Simulation summary

## tetragonal WAl₂ [I4₁/amd, tetragonal], P = 4 GPa
GGA-PBE results
unit-cell edge length a: 3.929 Å
length of lattice vector c: 23.19 Å
mass per unit volume: 8.825 g/cm³
mean nearest-neighbor separation: 2.661 Å
average distance from the W site to its 12 nearest neighbors: 2.771 Å